Simulation summary

α-quartz SiO$_2$, Se-on-O substitution (SeO), net spin moment: 2 μB for charge +2, 1 μB for charge +1, metastable defect configuration for charge +1 by HSE06 (remark: the spin is unsure) -> double donor level (2+/+) above E$_v$ 1.65 eV, double donor level (2+/+) below E$_c$ 6.17 eV
Br$_2$_ad → 2 Br_ad step on the Si-terminated (112) slab of tetragonal MoSi$_2$ by optB88-vdW//rev-vdW-DF2 (remark: the same calculation in rev-vdW-DF2 missed its lab check; the path may rise further; only an estimate, as no saddle converged) -> E$_a$ from the adsorbed reactant 0.02 eV, transition-state energy referenced to the vapour-phase reactant -1.47 eV